First-principles data

DFT-PBE run on NiAs-type CrSb, (10-10) slab, slab thickness = 10.4 Å finished: density of states N(E) averaged over approximately EF ± 0.2 eV = 0.460 states/eV per atom, spin polarisation in the vicinity of the Fermi level = 44.82 %, highest spin moment of any atom = 2.911 μ_B
PBE+D3(BJ) run on ordered Sn0.5Si0.5C (space group P3m1), (11-20) slab, slab thickness = 8.4 Å finished: theoretical lowest direct bandgap = 0.334 eV
DFT (r2SCAN) run on cubic CsO4Cl (space group F-43m), neutral vacancy on the Cs sublattice, supercell of 24 atoms finished: total spin moment ms of the cell = 1 μ_B, highest spin moment of any atom = 0.073 μ_B
PBE+D3 run on Hg2GeO4 (space group Fddd), sheet, 1 monolayer finished: theoretical lowest direct bandgap = 2.667 eV
MACE-MPA-0 (machine-learned potential) run on PbSrSi2O6 (space group P4/mmm) finished: bulk modulus B = 178 GPa
r2SCAN+D3(BJ) run on 3R-Nb2CS2, sheet, 2 layers thick finished: density of states N(E) averaged over approximately EF ± 0.2 eV = 0.310 states/eV per atom
AM05 run on Hf2SnS2Se4 (space group Cm) (remark: doubtful: it includes the strain energy of another functional's geometry) finished: ΔHf = -1.07 eV per atom
DFT-PBEsol run on SnGe4CSi14 (space group P1) (remark: doubtful: it includes the strain energy of another functional's geometry) finished: ΔHf = 0.10 eV per atom
rev-vdW-DF2 run on MoSeTe (space group P63mc), sheet, 3 layers (remark: doubtful) finished: electron affinity = 5.51 eV
DFT (LDA) run on TiHfPbSrO6 (space group I-4) (remark: doubtful: it includes the strain energy of another functional's geometry) finished: ΔHf = -3.14 eV per atom
rev-vdW-DF2 run on ordered Ge0.125Si0.875 (space group R3m), neutral Li interstitial, supercell of 32 atoms finished: theoretical width of the largest electronic gap close to EF = 0.606 eV, theoretical energy gap between occupied and unoccupied states = 0.000 eV
DFT-PBEsol run on ordered Al0.5Ga0.5As (space group Cm) finished: cell volume per atom = 22.8 Å³/atom